Computed values

Experiment gives unstrained AlN (zincblende, F-43m) a band gap of 5.34 eV. With GW (G0W0 from PBE), we obtain for aluminium nitride (AlN) (space group F-43m) (biaxially strained by -2% in the (111) plane) a calculated band gap Eg of 4.7 eV.
With r²SCAN, we obtain for AuCuIn2Sn4 (space group P-3m1) (biaxially strained by -2.4% in the (10-10) plane) a calculated band gap Eg of 0.0 eV.